Compound, Symmetry, Case, Functional, Remark, Result
4H-silicon carbide, -, "Mg_Si defect, 4H polytype, charge +1, spin 3/2, on the quasi-cubic site of Si, about C3v symmetry, nucleus: C with 4 Si at 1.88 to 1.90 Å, 2.93 Å from the atom with the most spin, mean of 3 alike", PBEsol on HSE06 geometries, -, ¹³C Fermi contact term a 2.77 MHz; dipolar ¹³C hyperfine coupling constant T (A∥ = a_iso + 2T) 1.76 MHz; net spin within the atom's Voronoi cell 0.052 electrons
wurtzite GaN, P63mc, "Br on N's site, charge +2", hybrid DFT (HSE06), -, Br-Ga bond length (3 nearest Ga atoms) 2.39 Å; force constant k of the Br–Ga stretch (3 nearest Ga atoms) 5.9 eV/Å²; separation between bromine and its 4th closest neighboring gallium atom 2.46 Å; k_stretch(Br–Ga) for the 4th nearest Ga 4.3 eV/Å²
interstitial oxygen in amorphous indium zinc oxide (In:Zn = 5:1), -, "site hosting a peroxo group at defect charge 0, one O bound to two In (2.13, 2.21 Å) and the other to three In (2.14, 2.33, 2.63 Å)", DD-PBE0, "a learned potential made the glass; not checked against measurements, and a related check on crystals missed; a single hole may be bound too weakly; one site in one model", transition level ε(0/1-) measured down from the CBM 0.15 eV; transition level ε(1-/2-) measured down from the CBM 1.15 eV; acceptor ionization energy (0/1-) 2.24 eV; transition level ε(1-/2-) measured from the VBM 1.24 eV
amorphous InGaZnO4, -, "In atom (bonded to 5 O; 2.08 Å from the defect) at an O vacancy (charge +2; the missing O was bonded to 2 In and 1 Zn; nearest metals Zn at 2.0 Å, In at 2.1 Å, In at 2.3 Å, Zn at 2.7 Å and Zn at 3.1 Å)", HSE06 on r2SCAN geometries, "such values missed their lab check, which had only other elements; a learned potential made the glass; the sign means little, as η is near 1", indium-115 quadrupolar coupling C_Q 190 MHz
clean ruthenium (0001) surface, -, "reaction AcOH → OAc* + H* (by O-H scission; AcOH = acetic acid), surface cell area 1.01 nm²", r2SCAN+rVV10, not checked against measurements, adsorbed-product state energy with respect to the isolated reactants (with annealing of the surface) -2.26 eV
amorphous SiO2 with 4.1 OH per 100 Å² of surface, -, "reaction [C2H3O2]* + RuCp2 → C5H5* + [C2H3O2]Ru(C5H5) (RuCp2 = bis(cyclopentadienyl)ruthenium) at a full inhibitor layer of acetic acid (bound by AcOH + OH* → C2H3O2* + H2O; 3.4 per nm²), surface cell area 1.45 nm²", r2SCAN+rVV10, not checked against measurements; one patch of a glass that a learned potential made; the separated products may be too high; the slab has a lower form, "reaction energy to the fully separated products, referenced to the separated reactants 2.72 eV"
the gas-phase dissociative electron attachment e⁻ + LuBr3 → LuBr2 + Br⁻, -, -, PBE0-D3(BJ)//ωB97X-D3(BJ), not checked against measurements, thermodynamic threshold energy at 0 K 1.23 eV
Al3Sc, Pm-3m, "free-standing 1.18 nm thick (111) film, 5 atomic layers, with 3.5 O atoms/nm² adsorbed in an ordered layer on the top face, 300 K, current along [10-1], by projection on atomic spheres", DFT (r2SCAN), -, fraction of the ballistic conductance carried by the adsorbed O atoms 2.1 %; fraction of the ballistic conductance carried by layer 1 from the top (Al/Sc) 17.8 %; fraction of the ballistic conductance carried by layer 2 from the top (Al/Sc) 18.0 %; fraction of the ballistic conductance carried by layer 3 from the top (Al/Sc) 17.1 %; fraction of the ballistic conductance carried by layer 4 from the top (Al/Sc) 22.9 %; fraction of the ballistic conductance carried by layer 5 from the top (Al/Sc) 22.1 %